Simulation summary

mBEEF run on Cu2SiS2Se (space group Imm2), (010) face, slab thickness = 22.0 Å finished: VBM depth below vacuum = 4.8 eV
rVV10 run on ZrTi2Sn2S10 (space group C2/m), 2D sheet, layer count 1 finished: VBM depth below vacuum = 6.6 eV
r2SCAN meta-GGA run on TlInF3 (space group I4/mmm), (100) face, slab thickness = 6.5 Å finished: VBM depth below vacuum = 5.5 eV
HSEsol+SOC run on Pb3S2Se (space group Immm), (100) face, slab thickness = 10.5 Å finished: VBM depth below vacuum = 4.8 eV
HSE06 hybrid DFT run on KLi2As (space group Pmmn), (100) face, slab thickness = 8.9 Å finished: VBM depth below vacuum = 3.8 eV
SCAN run on RhGaSe3, neutral vacant Rh site in a sheet, simulation box of 20 atoms finished: VBM depth below vacuum = 5.7 eV
r2SCAN meta-GGA run on YFBr2 (space group Immm), 2D sheet, 4-layer slab finished: VBM depth below vacuum = 7.8 eV
HSE06 hybrid DFT run on ordered ZnSe0.5Te0.5 (space group I-42d), (110) face, slab thickness = 6.2 Å finished: VBM depth below vacuum = 6.0 eV
HSE03+SOC run on ordered Cd0.8Zn0.2S0.8Se0.2 (space group Imm2), (010) face, slab thickness = 8.1 Å finished: VBM depth below vacuum = 6.2 eV
r2SCAN meta-GGA run on In5N2PAs2 (space group Imm2), (100) face, slab thickness = 7.8 Å finished: VBM depth below vacuum = 5.2 eV
MS-PBEl run on Ag2GeO3 (space group Cmc2_1), (100) face, slab thickness = 9.7 Å finished: VBM depth below vacuum = 5.6 eV
WC run on LuHOSe (space group P21/m), (010) surface, 7.8 Å film finished: VBM depth below vacuum = 5.0 eV
mBEEF run on BaCF (space group C2/m), (010) surface, 10.8 Å film finished: VBM depth below vacuum = 4.4 eV
r2SCAN meta-GGA run on SrSiAs2O8 (space group C2/m), (100) face, slab thickness = 3.9 Å finished: VBM depth below vacuum = 6.3 eV
TASK run on ZnMoO4 (space group P2/c), (001) face, slab thickness = 7.3 Å finished: VBM depth below vacuum = 7.7 eV
DFT (PBEsol) run on ZrS2Br2, Sb atom occupying a S lattice site (site 1 of 2) in a sheet, 25% Sb-doped (remark: doubtful) finished: VBM depth below vacuum = 5.4 eV
optB86b-vdW run on Sr2CdO3 (space group P-3m1), (11-20) face, slab thickness = 10.6 Å finished: VBM depth below vacuum = 3.9 eV
r2SCAN meta-GGA run on ilmenite-type ZnSnO3, (10-11) face, slab thickness = 8.7 Å finished: VBM depth below vacuum = 7.0 eV
HLE16 run on ordered Mg0.25Hg0.5Zn0.25Te (space group R3m), (11-20) face, slab thickness = 6.8 Å finished: VBM depth below vacuum = 6.5 eV
rVV10 run on ordered W0.5Mo0.5S2 (space group Cmm2), 2D sheet, layer count 1 finished: VBM depth below vacuum = 6.0 eV
HSE06 hybrid DFT run on InAuZrTe3, (010) surface slab, ca. 8 Å thick, in the ordered crystal's own setting finished: VBM depth below vacuum = 4.1 eV
HSE12 run on In4Se3S (space group Pm), sheet, 1 layer (remark: doubtful) finished: VBM depth below vacuum = 6.7 eV
MS0 run on ordered Ba0.5Sr0.5Te (space group P4/mmm), (110) face, slab thickness = 10.2 Å finished: VBM depth below vacuum = 4.5 eV
r²SCAN+rVV10 run on Cu2GeSSe2 (space group Cmc2_1), (100) face, slab thickness = 5.8 Å finished: VBM depth below vacuum = 5.3 eV